First-principles data

TASK gives a substitutional O impurity at the H site in trigonal Cs2 H6 Li1 Mn1 (#164) (doped with 5.56% oxygen) a total spin moment per cell of 9.001 μ_B and a largest on-site spin moment of 3.719 μ_B.
PET-MAD-S 1.6 (machine-learned potential) predicts that cubic Nb1 Ru1 Ta1 W1 (#216) has an isotropic shear modulus μ (Hill approximation) of 95.65 GPa, a VRH Young's modulus of 246.2 GPa, a C11 of 337.6 GPa, a C12 of 119.8 GPa, a C44 of 87.70 GPa and a Poisson's ratio from the Hill-averaged bulk and shear moduli of 0.287.
HSE06 predicts that the (11-20) hexagonal Hg1 Pb1 Sr1 surface (#186) (7.5 Å thin film) has an EA of 3.53 eV.
r2SCAN+SOC gives a substitutional Au impurity at the Ag site (next to 12 Ag) in monoclinic Ag5 Zr1 (#12) (1-in-30 replacement) (remark: doubtful: it includes the strain energy of another functional's geometry) a substitution energy of -0.15 eV.
r2SCAN gives the (100) tetragonal As2 Cr1 Cu1 Sr1 surface (#119) (8.0 Å thin film) a density of states N(E) averaged over approximately EF ± 0.2 eV of 0.333 states/eV per atom, a degree of spin polarisation around EF of 99.99 % and a largest on-site spin moment of 3.391 μ_B.
r2SCAN predicts that orthorhombic Ge2 Nb2 Ti1 Zr1 (#42) has a lattice constant c of 14.67 angstrom, a volumetric mass density of 7.293 g cm⁻³, a nearest-neighbor distance averaged over all atoms of 2.714 angstrom and an average nearest-neighbor distance around Zr (CN = 5) of 2.751 angstrom.
r2SCAN predicts that a neutral missing Ta atom in trigonal C2 N1 Ta1 Ti2 (#164) (24-atom simulation cell, with respect to the elemental phases) has a ΔEf of 5.44 eV.
LDA predicts that the (001) orthorhombic Cs3 F1 H2 surface (#71) (19.6 Å thin film) has an E_vac − E_VBM of 3.16 eV.
LDA gives the neutral N interstitial in monoclinic Sb5 Se1 Y6 (#12) (36-atom simulation cell, with respect to the elemental phases) (remark: doubtful: it includes the strain energy of another functional's geometry) a ΔEf of -0.39 eV.
r2SCAN-L gives tetragonal Ni3 W1 Zn2 (#123) a density of states N(E) averaged over approximately EF ± 0.2 eV of 0.562 states/eV per atom.
MACE-MPA-0 (machine-learned potential) predicts that the (110) cubic Al1 Fe1 Hf1 Pt1 surface (#216) (10.9 Å thin film) has a surface energy per unit area of 1.62 J m-2.
CHGNet 0.3.0 (machine-learned potential) predicts that the (0001) surface plane of hexagonal plutonium(III) chloride (PuCl3) (#176) (8.3 Å thin film) has a surface energy per unit area of 0.08 J m-2.
r2SCAN gives a neutral La antisite on the Al site (next to 8 Al and 1 Fe) in triclinic Al11 Fe1 La1 (#2) (supercell size: 26 atoms) a density of states N(E) averaged over approximately EF ± 0.4 eV of 0.461 states/eV per atom.
PBEsol gives a substitutional Mg impurity at the Ir site in D019 WIr3 (#194) (1-in-18 replacement) a density of states N(E) averaged over approximately EF ± 0.4 eV of 0.566 states/eV per atom.
HSE06 gives S substituting for O in LaAlB2O6 (R-3) (4.17% S) a theoretical largest energy gap near the Fermi level of 5.944 eV and a theoretical occupied-unoccupied gap of 5.944 eV.
HSE06 predicts that the (11-20) rhombohedral Al1 In1 Se2 surface (#160) (5.6 Å thin film) has a theoretical E_gap of 1.48 eV.